Computed values

Fe4ZnGa (C2/m), spins parallel; r²SCAN; magnetic moment per atom: 1.57 μ_B/atom
CdAl4P4Se (R3m); HSE; calculated direct band gap: 3.122 eV
VPSe (Immm); MS0; magnetic moment per atom: 0.23 μ_B/atom
Sc2S3 (R-3m); revM11; calculated direct band gap: 8.675 eV; median energy of optical transitions: 11.70 eV [measured: Sc2S3 (Fddd): band gap 2.8 eV]
LiNbTe2 (P63/mmc); optB88-vdW; calculated electronic band gap: 0.52 eV
C5N4 (R3c), +3% biaxial strain in the (11-20) plane, other dimensions held; rev-vdW-DF2; strong-absorption onset (α = 10 μm⁻¹): 6.001 eV; optical reflectivity at a wavelength of 589 nm: 7.830 %; n at 589 nm: 1.777; imaginary refractive index (589 nm): 0.000; n at 193 nm: 3.180; imaginary refractive index (193 nm): 0.684
NiB2SiO6 (R-3); DD-r2SCANH; maximum site-projected spin moment: 1.793 μB
LiC2Se2 (C2/m); HSE; mean atomic volume: 21.7 Å³/atom
V3Cr3Ge2 (Pmm2); GGA-PBEsol; density of states N(E) averaged over approximately EF ± 0.2 eV: 0.474 states/eV per atom
Sc2C (discandium carbide) (P-3m1), under biaxial strain of -1.5% in the (0001) plane; r²SCAN; mean atomic volume: 17.6 Å³/atom
GaB2NSb2 (P3m1); SevenNet-0 (machine-learned potential); stiffness matrix element C44: 17.56 GPa; ν_VRH: 0.365; vL (polycrystal): 4.237 km s⁻¹; transverse acoustic velocity vT in polycrystalline form: 1.952 km s⁻¹; θD from the mean sound velocity: 255.0 K
Y2Ru2O7 (Fd-3m); HSE (remark: doubtful: the run may have ended in a false, metastable or unconverged electronic or spin state); magnetic moment per atom: 0.02 μ_B/atom
CrMoN2 (P4/mmm), at 3 GPa; HSE03 (remark: doubtful); calculated electronic band gap: 0.00 eV
Mg3AuAg2 (P4/mmm); GGA-PBEsol; E_form: -0.37 eV atom⁻¹
BaBiO3 (Pm-3m), at 3 GPa; GGA-PBEsol (remark: doubtful: the cells may differ in a second way, such as a distortion that only some of them made, so their differences needn't come from the stated change); density of states N(E) averaged over approximately EF ± 0.4 eV: 0.143 states/eV per atom
CdZn6Se7 (R3m); GGA-PBEsol; K0: 62 GPa